Calculated properties

Formula & Symmetry & Case & Theory & Surface energy per unit area [J m⁻²] \\
\hline
FeCo$_{3}$Ga$_{4}$ & Im$\bar{3}$m & (3 2 1)-oriented surface & DFT (r2SCAN) & 1.77 \\